DFT results

## epsilon-FeSi-type nickel monosilicide, (001) slab, 6.7 Å film
LDA results
work function: 4.74 eV
expt.: NiSi (Pnma): work function 4.84 eV (approximate value)

## Ru4Cu3Al3 [C2/m], (100) surface, 14.5 Å film
r²SCAN results
work function: 4.02 eV